{"compound": "triclinic (C10H6)(C8H4N2)", "space_group": "P-1", "method": "r²SCAN", "r²SCAN energy gap without spin-orbit interaction [eV]": 2.72}
{"compound": "monoclinic MgGa5", "space_group": "Cm", "method": "r²SCAN", "4s-projected electron count per Ga site in the occupied bands": 1.3, "gallium 4s band centre (filled states only, Fermi level at zero) [eV]": -5.44, "4p-projected electron count per Ga site in the occupied bands": 2.0, "gallium 4p band centre (filled states only, Fermi level at zero) [eV]": -4.05}
{"compound": "IrPt3Sb8", "space_group": "R-3", "method": "r²SCAN", "closest Ir–Sb contact distance [Å]": 2.65, "closest Pt–Sb contact distance [Å]": 2.69}
{"compound": "tetragonal Ti4MoRu3", "space_group": "P4/mmm", "method": "r²SCAN", "plasma energy [eV]": 4.93, "rms Fermi velocity ⟨v_F²⟩^(1/2) [×10⁵ m/s]": 4.94, "ρλ [×10⁻¹⁶ Ω m²]": 11.1, "lowest Drude plasma frequency [eV]": 3.93, "largest principal plasma frequency [eV]": 5.37, "resistivity × MFP along the best axis [×10⁻¹⁶ Ω m²]": 9.09}
{"compound": "monoclinic Y6Ge3Se2S", "space_group": "C2/m", "method": "r²SCAN", "mean Bader basin volume V_Bader of Y [Å3]": 16.1, "mean Bader basin volume V_Bader of Ge [Å3]": 34.2, "mean Bader basin volume V_Bader of Se [Å3]": 33.0, "mean Bader basin volume V_Bader of S [Å3]": 30.5}
{"compound": "tetragonal Cs2Li2TiS4", "space_group": "P4_2/mcm", "method": "HSE06", "calculated minimum vertical gap between the valence and conduction bands [eV]": 3.60, "calculated Eg (with SOC) [eV]": 3.39}
{"compound": "monoclinic Sr2ZnAl2", "space_group": "C2/m", "method": "r²SCAN", "stiffness coefficient c44 [GPa]": 30.3, "stiffness coefficient c55 [GPa]": 17.9, "stiffness coefficient c66 [GPa]": 23.8, "stiffness coefficient c15 [GPa]": 2.5, "stiffness coefficient c25 [GPa]": -4.0, "stiffness coefficient c35 [GPa]": 4.5}
{"compound": "monoclinic SrCr5Se8", "space_group": "Cm", "method": "r²SCAN", "shear modulus [GPa]": 29.2, "E [GPa]": 74.5, "Poisson's ratio (μ)": 0.28, "theoretical density [g/cm³]": 5.35, "bulk modulus under hydrostatic loading [GPa]": 53.3, "A^U": 0.39}
{"compound": "monoclinic PtCuZn3", "space_group": "C2/c", "method": "r²SCAN", "bare Drude plasma energy [eV]": 6.92, "smallest eigenvalue of the unscreened plasma frequency tensor [eV]": 6.26, "lowest plasmon energy [eV]": 15.11, "Q_LSP (−ε′/ε″) at 633 nm": 1.0, "solar-weighted absorptance of an optically thick sample [%]": 27, "T_lum (film thickness 10 nm) [%]": 34}
{"compound": "monoclinic RaW(PO4)2", "space_group": "C2/m", "method": "HSE06", "largest unsigned sphere-projected magnetic moment among tungsten sites [Bohr magnetons]": 0.91}
{"compound": "Ca2AuSn", "space_group": "Amm2", "method": "r²SCAN", "real relative permittivity (n² − k²) at 633 nm": 0.69, "imaginary permittivity ε″ at 633 nm": 16}
{"compound": "tetragonal MgPt5P", "space_group": "P4/mmm", "method": "r²SCAN", "interband ε2 at 0.5 eV": 20, "interband ε2 at 0.75 eV": 23, "interband ε2 at 1 eV": 24, "interband ε2 at 1.25 eV": 32, "interband ε2 at 1.5 eV": 39, "interband ε2 at 2 eV": 32}
{"compound": "monoclinic MnNbVO6", "space_group": "P2_1/m", "method": "r²SCAN+U", "density of states effective mass for electrons [mₑ]": 16, "effective density of states in the conduction band at room temperature [cm^-3]": 1.5e+21, "spacing of the two lowest conduction bands in the spin channel of the CBM [eV]": 0.00, "effective mass of holes [mₑ]": 18, "valence-band density-of-states effective mass [mₑ]": 16, "NV (300 K) [cm^-3]": 1.6e+21}
{"compound": "PdAl3", "space_group": "P21/m", "method": "r²SCAN", "stiffness coefficient c46 [GPa]": -3.2}
{"compound": "Sr2TeF2", "space_group": "I4/mmm", "method": "r²SCAN", "hull distance [meV per atom]": 16, "energy of cohesion [eV atom⁻¹]": 4.87, "theoretical density [g/cm³]": 4.96, "E_form (SOC) [eV atom⁻¹]": -3.341}
{"compound": "orthorhombic BaAg2SbSe4", "space_group": "I222", "method": "r²SCAN+rVV10", "orbital-resolved DOS at EF for Ag 4d (eV⁻¹ per Ag atom)": 0.041, "orbital-resolved DOS at EF for Ba 5d (eV⁻¹ per Ba atom)": 0.057, "orbital-resolved DOS at EF for Sb 5s (eV⁻¹ per Sb atom)": 0.27, "orbital-resolved DOS at EF for Sb 5p (eV⁻¹ per Sb atom)": 0.019, "orbital-resolved DOS at EF for Se 4p (eV⁻¹ per Se atom)": 0.27}